First-principles data

Task: estimate the transition-state theory on ωB97M-V//r²SCAN+rVV10 result for the reaction [C2F3O2]* + Mo(CO)6 → [C2F3O2]Mo(CO)5* + CO at a full inhibitor layer of CF3COOH (bound by CF3COOH + OH* → C2O2F3* + H2O; 3.4 per nm²) on non-crystalline SiO2 with 4.1 surface OH groups per square nanometer (surface cell area 1.45 nm², p = 10 Pa) (remark: not checked against measurements; one patch of a glass that a learned potential made; the slab has a lower form; with estimated vibrations).
Answer: Arrhenius activation energy of the gaseous product's desorption step, 250 °C 0.05 eV and lg(k_des/s⁻¹) for gaseous product desorption, T = 250 °C 13.0